Computed values

Formula; System; Functional; Remark; Result
fluorinated monoclinic ZrO2(-111), with 18.0 F per nm²; ligand transfer F* + HI → I* + HF, which hands I to a top Zr atom (originally bonded to 5 F and 3 O), 1.33 nm² cell; transition-state theory on ωB97M-V//r²SCAN+rVV10; "r2SCAN+rVV10 missed its lab check on barriers; a lower path may exist; the starting site has a lower form; the surface is metastable, as it has a lower form"; "log10 of the gas-surface reaction rate per open site in s⁻¹ at 1 Torr and 150 °C, gas phase as the initial state -5.4; log10 of the gas-surface reaction rate per open site in s⁻¹ at 1 Torr and 250 °C, gas phase as the initial state -3.9; log10 of the gas-surface reaction rate per open site in s⁻¹ at 1 Torr and 350 °C, gas phase as the initial state -2.8; log10 of the surface reaction rate constant in s⁻¹ at 150 °C, from the adsorbed state 0.1; log10 of the surface reaction rate constant in s⁻¹ at 250 °C, from the adsorbed state 2.4; log10 of the surface reaction rate constant in s⁻¹ at 350 °C, from the adsorbed state 4.0"
Si(111), with one OH on each top Si atom; etch step (*Si)3Si(OH) + HCl(g) → (*Si)3SiCl + H2O(g) (HCl replacing OH), 1.15 nm² cell; transition-state theory on HSE06-D3(BJ)//r²SCAN+rVV10 with a CCSD(T) cluster correction; "r2SCAN+rVV10 missed its lab check on barriers; a higher saddle may lie on the way; a lower path may exist; the saddle covers only a later part of the step"; "log10 of the elementary-step rate per free surface site in s⁻¹ from the gas at p = 1 Torr and T = 25 °C -4.5; log10 of the elementary-step rate per free surface site in s⁻¹ from the gas at p = 1 Torr and T = 250 °C -1.8; log10 of the elementary-step rate per free surface site in s⁻¹ from the gas at p = 1 Torr and T = 600 °C -0.3; log10(k/s⁻¹) for barrier crossing from the start of the reaction path at 25 °C 1.2; log10(k/s⁻¹) for barrier crossing from the start of the reaction path at 250 °C 6.2; log10(k/s⁻¹) for barrier crossing from the start of the reaction path at 600 °C 8.9"
clean (100) facet of MgO; etch step Br2(g) → Br (on 1 Mg) + Br (on 1 O) (Br2 breaking its Br-Br bond), cell area 1.41 nm²; transition-state theory on rev-vdW-DF2//r²SCAN+rVV10; not checked against measurements; "log10 of the elementary-step rate per free surface site in s⁻¹ from the gas at p = 1 Torr and T = 250 °C -0.9; log10 of the elementary-step rate per free surface site in s⁻¹ from the gas at p = 1 Torr and T = 600 °C 0.5; log10 k (k in s⁻¹, reaction from the adsorbed state, 25 °C) -6.3; log10 k (k in s⁻¹, reaction from the adsorbed state, 250 °C) 1.9; log10 k (k in s⁻¹, reaction from the adsorbed state, 600 °C) 6.3"
α-cristobalite SiO2(101) surface with 4.9 single silanols/nm²; "etch step (*O)2(*S)SiF + H2O(g) → (*O)2SiF(OH) + *SH (H2O breaking the Si-S back bond; S in place of one of the site's O neighbours), cell area 1.63 nm²"; transition-state theory on HSE06-D3(BJ)//r²SCAN+rVV10 with a CCSD(T) cluster correction; r2SCAN+rVV10 missed its lab check on barriers; "log10 of the elementary-step rate per free surface site in s⁻¹ from the gas at p = 1 Torr and T = 25 °C -19.7; log10 of the elementary-step rate per free surface site in s⁻¹ from the gas at p = 1 Torr and T = 250 °C -10.5; log10 of the elementary-step rate per free surface site in s⁻¹ from the gas at p = 1 Torr and T = 600 °C -5.4; log10 k (k in s⁻¹, reaction from the adsorbed state, 25 °C) -17.8; log10 k (k in s⁻¹, reaction from the adsorbed state, 250 °C) -4.9; log10 k (k in s⁻¹, reaction from the adsorbed state, 600 °C) 1.9"